## the gas-phase dissociation HfOCl2 → HfCl2 + O
B2GP-PLYP-D3(BJ)//ωB97X-D3(BJ) results
remark: not checked against measurements; spin-contaminated
bond dissociation energy at 0 K: 7.35 eV